DFT results

When Co5Pt2 (No. 12) is calculated with N12 (remark: doubtful: it includes the strain energy of another functional's geometry), the ΔHf is -0.05 eV atom⁻¹.

We ran PET-MAD-S 1.6 (machine-learned potential) on Sr2Ir3CuGa4 (No. 115) and found that its ΔHf is -0.56 eV atom⁻¹.

We ran MACE-MPA-0 (machine-learned potential) on Hf3Zr2Ti2N7 (No. 12) and found that its ΔHf is -1.77 eV atom⁻¹.

We ran BLYP on La6Ag5Al (No. 65) (remark: doubtful: it includes the strain energy of another functional's geometry) and found that its ΔHf is -0.32 eV atom⁻¹.

We ran r²SCAN+SOC on CuSiAsS (R3m) (remark: doubtful: it includes the strain energy of another functional's geometry) and found that its ΔHf is -0.37 eV atom⁻¹.

When Ti12CuNi3 (No. 139) is calculated with PET-OMat-S (machine-learned potential), the ΔHf is -0.17 eV atom⁻¹.

We ran WC on Rb2Ni3S4 (No. 69) (remark: doubtful: it includes the strain energy of another functional's geometry) and found that its ΔHf is -0.79 eV atom⁻¹.

We ran HSE06 on Ca2BiS (No. 166) (remark: doubtful: it includes the strain energy of another functional's geometry) and found that its ΔHf is -1.51 eV atom⁻¹.

We ran optPBE-vdW on LiSnS2 (No. 166) (remark: doubtful: it includes the strain energy of another functional's geometry) and found that its ΔHf is -0.86 eV atom⁻¹.

We ran LDA on BaIrIn4 (No. 51) (remark: doubtful: it includes the strain energy of another functional's geometry) and found that its ΔHf is -0.40 eV atom⁻¹.

We ran r²SCAN+rVV10 on TiV6Mn2 (No. 12) and found that its ΔHf is -0.10 eV atom⁻¹.

We ran HSE06 on ScSi (No. 62) (remark: doubtful: it includes the strain energy of another functional's geometry) and found that its ΔHf is -0.89 eV atom⁻¹.

We ran vdW-DF2 on Pt3ZnSb2 (Cmcm) and found that its ΔHf is -0.38 eV atom⁻¹.

When MgLaIrGe2 (I-4m2) is calculated with PBEsol, the ΔHf is -0.68 eV atom⁻¹.

When CoAuCu4Sn6 (No. 164) is calculated with HSE06 (remark: doubtful: it includes the strain energy of another functional's geometry), the ΔHf is 0.02 eV atom⁻¹.

We ran SG4 on a nanosheet of TaPt2SSe5 (No. 8) (1L) (remark: doubtful: it includes the strain energy of another functional's geometry) and found that its ΔHf is -0.45 eV atom⁻¹.

We ran r2SCAN on CaPtSn (No. 189) and found that its ΔHf is -0.96 eV atom⁻¹.

When Ni5Ru3 (No. 38) is calculated with r2SCAN, the ΔHf is 0.15 eV atom⁻¹.

We ran LDA on Cu5In (No. 65) (remark: doubtful: it includes the strain energy of another functional's geometry) and found that its ΔHf is 0.03 eV atom⁻¹.

When Mo2WPt6Cu2Ni (No. 38) is calculated with HSE06, the ΔHf is -0.27 eV atom⁻¹.

We ran r2SCAN on Ba3La3As2PSe3 (Cm) and found that its ΔHf is -2.03 eV atom⁻¹.

We ran PBEsol on CdZn6O7 (No. 5) and found that its ΔHf is -1.39 eV atom⁻¹.

When ordered BaSe0.8Te0.2 (No. 71) is calculated with PBEsol, the ΔHf is -1.98 eV atom⁻¹.

When Nb2WMo2S10 (No. 8) is calculated with HSE06+D3(BJ) (remark: doubtful: it includes the strain energy of another functional's geometry), the ΔHf is -1.12 eV atom⁻¹.